Computed values

Y2AuGa (P21/m) | r²SCAN | bandwidth of hyperbolic dispersion 0.00 eV | average imaginary part of the interband relative permittivity (800–2500 nm) 38
hexagonal SnZnHf4N2 (No. 187), Mössbauer signal from 119Sn nuclei | r²SCAN | Sn isomer shift relative to CaSnO3 or SnO2 1.96 mm/s | quadrupolar splitting for Sn 1.97 mm/s | Sn-site Vzz -23.8 ×10²¹ V/m² | EFG asymmetry (Sn) 0.00
trigonal Au6PdCa2 (No. 164) | r²SCAN | resistivity–mean free path product along the worst axis 21.4 ×10⁻¹⁶ Ω m²
orthorhombic SnScAuSe3 (No. 62) | HSE | calculated smallest valence-to-conduction band separation at the same k-point 1.34 eV | bandgap calculated with spin–orbit coupling (SOC) 0.25 eV | calculated smallest direct gap including spin–orbit coupling (SOC) 1.30 eV
hexagonal Al3CrLa3Ge2 (No. 189) | r²SCAN | incompressibility 71 GPa
trigonal Cs2CeP2O8 (No. 164) | r²SCAN | r2SCAN band gap without spin-orbit coupling 1.74 eV
hexagonal Zn3Pd2Sc3 (No. 189) | r²SCAN | ΔHf -0.59 eV per atom
Zn2MnWN4 (I-42m) | r²SCAN | Zn-site Vzz -0.47 ×10²¹ V/m² | EFG asymmetry (Zn) 0.21 | magnitude of the Zn quadrupole coupling constant 1.40 MHz | Zn NQR frequency ν_NQR (highest line) 0.415 MHz | Mn-site Vzz 4.26 ×10²¹ V/m² | EFG asymmetry (Mn) 0.06
monoclinic SnMg3Te4 (No. 13) | r2SCAN+rVV10 | me* (DOS) 0.48 m_0 | effective density of states at the conduction band edge at 300 K 8.4e+18 cm^-3 | ΔE to next CB 0.82 eV | hole effective mass mh* 0.46 m_0 | hole DOS mass mdh 1.2 m_0 | effective density of states for holes at T = 300 K 3.4e+19 cm^-3
monoclinic SrMo2O12As2 (No. 14) | r²SCAN | magnitude of the Mo quadrupole coupling constant 4.39 MHz | Mo NQR frequency ν_NQR (highest line) 1.19 MHz | As-site Vzz -5.40 ×10²¹ V/m² | EFG asymmetry (As) 0.96 | magnitude of the As quadrupole coupling constant 40.6 MHz | As NQR frequency ν_NQR (highest line) 23.2 MHz
rhombohedral Y8Ge3TeSe4 (No. 166) | r2SCAN+rVV10 | resistivity–mean free path product along the worst axis 28.9 ×10⁻¹⁶ Ω m²
RbNiIrCl6 (P312) | r2SCAN+U+rVV10 shifted to the HSE06 gap | ordinary refractive index at 589 nm 1.89 | index of refraction for c-polarized light (589 nm) 1.83
MgAl4O7 (C2/c) | r²SCAN | splitting of the top two valence bands 0.07 eV
orthorhombic CrAg3Cl8 (No. 21) | r2SCAN+U+rVV10 | number of electrons in occupied 4d states per Ag atom 9.6 | Ag 4d-band center vs. EF (occupied states) -3.00 eV | number of electrons in occupied 3d states per Cr atom 4.4 | Cr 3d-band center vs. EF (occupied states) -2.92 eV | number of electrons in occupied 3p states per Cl atom 5.4 | Cl 3p-band center vs. EF (occupied states) -2.85 eV
hexagonal Ti3GaN2 (No. 194) | r²SCAN | C11 357 GPa | C12 90.0 GPa | C13 132 GPa | C33 338 GPa | C44 138 GPa
KAgMoBr6 (C2/c) | r2SCAN+U+rVV10 | mean Bader charge on potassium atoms 0.85 e | mean Bader charge on silver atoms 0.68 e | mean Bader charge on molybdenum atoms 1.57 e | mean Bader charge on bromine atoms -0.52 e
trigonal Ru2RbCs3O8 (No. 164) | r2SCAN shifted to the HSE06 gap | calculated energy difference ΔE (absorption onset minus band gap) 0.02 eV | photon energy hν at the 10 per micron onset of direct absorption 3.59 eV | direct-transition absorption coefficient α(589 nm) 0.00 per μm | ideal solar cell efficiency for a 0.5 μm thick absorber with direct absorption only 5.2 %
CaRuBO5 (C2/c) | r2SCAN shifted to the HSE06 gap | b-axis refractive index at 589 nm 3.06 | n (λ = 589 nm, E nearly ⊥ bc) 3.32 | refractive index at 3° from [001] at a wavelength of 589 nm 3.94
La3Ni3Bi4 (I-43d) | r²SCAN | magnitude of the Ni quadrupole coupling constant 2.09 MHz | Ni NQR frequency ν_NQR (highest line) 1.04 MHz | Bi-site Vzz -12.8 ×10²¹ V/m² | EFG asymmetry (Bi) 0.00 | magnitude of the Bi quadrupole coupling constant 130 MHz | Bi NQR frequency ν_NQR (highest line) 21.7 MHz
monoclinic V2GaO5 (No. 15) | r2SCAN+U | Néel point 83 K | mean-field estimate of the ordering temperature 176 K | TCW 54 K | total magnon bandwidth W_mag 119 meV | fastest spin-wave speed 7.0 km s⁻¹ | lowest spin-wave speed c_min 3.5 km s⁻¹
orthorhombic Np2PdNaSe4 (No. 63) | r²SCAN | average volume per atom 25.7 Å3/atom
hexagonal Zn3AuRhNiZr3 (No. 174) | r²SCAN | incompressibility 143 GPa
orthorhombic La4CaP5 (No. 71) | r2SCAN+rVV10 | C44 23.8 GPa | C55 54.9 GPa | C66 25.0 GPa
monoclinic Sn2AuGeTe4 (No. 10) | r2SCAN+rVV10 | imaginary dielectric function ε2 (interband only) at 0.5 eV 28 | imaginary dielectric function ε2 (interband only) at 0.75 eV 68 | imaginary dielectric function ε2 (interband only) at 1 eV 80 | imaginary dielectric function ε2 (interband only) at 1.25 eV 61 | imaginary dielectric function ε2 (interband only) at 1.5 eV 44 | imaginary dielectric function ε2 (interband only) at 2 eV 34
orthorhombic Rh5Zr2Hf (No. 55) | r²SCAN | real permittivity ε′ at 633 nm 3.2 | imaginary part of the relative permittivity at 633 nm 26
Ni3As (Cmcm) | r²SCAN | DOS at the Fermi level 0.70 per eV per atom
Cu3ZnW4O16 (P1) | r2SCAN+U | average volume per atom 11.1 Å3/atom
Zr3CuAu2Al3 (P-62m) | r²SCAN | mean Bader charge on zirconium atoms 1.63 e | mean Bader charge on copper atoms -2.42 e | mean Bader charge on gold atoms -2.83 e | mean Bader charge on aluminum atoms 1.07 e
orthorhombic PdMnAs2 (No. 31) | r²SCAN | resistivity–mean free path product along the worst axis 14.3 ×10⁻¹⁶ Ω m² | spin polarization of the current 39 %
tetragonal Zn2AuRu (No. 123) | r²SCAN | ΔHf -0.17 eV per atom
monoclinic In2MnF8 (No. 12) | r2SCAN+U | TCW -11 K
rhombohedral Pd2Rh7La3 (No. 166) | r²SCAN | number of electrons in occupied 4d states per Pd atom 9.2 | Pd 4d-band center vs. EF (occupied states) -3.01 eV